First-principles data

[r²SCAN] PdRh6Fe in No. 25 (remark: not the ground state; doubtful: it includes the strain energy of another functional's geometry): formation energy = 0.02 eV per atom
[PBEsol+D3] AlGa2InSb4 in No. 39 (remark: doubtful: it includes the strain energy of another functional's geometry): formation energy = -0.09 eV per atom
[GGA-PBEsol] Sn2Cu2Ba in No. 129: formation energy = -0.37 eV per atom
[MACE-MPA-0 (machine-learned potential)] Ni3Pt2CoGeSi5 in No. 25: formation energy = -0.41 eV per atom
[MACE-MPA-0 (machine-learned potential)] Sr3CoN3 in Cmcm: formation energy = -0.54 eV per atom
[r²SCAN] Li8Ag in No. 139: formation energy = -0.05 eV per atom
[DFT-LDA] P2O2Te in No. 139 (remark: doubtful: it includes the strain energy of another functional's geometry): formation energy = -0.46 eV per atom
[GGA-PBEsol] Zn4Au5Hf in No. 123: formation energy = -0.30 eV per atom
[SevenNet-l3i5 (machine-learned potential)] BaCuO6I in P-31c: formation energy = -1.05 eV per atom
[PBEsol+D3(BJ)] TlHg2LiS4 in No. 121: formation energy = -0.56 eV per atom
[r²SCAN] Zn3Cd4MgTe8 in No. 156: formation energy = -0.60 eV per atom
[MACE-MPA-0 (machine-learned potential)] Pd2AgCu3 in Fddd: formation energy = -0.06 eV per atom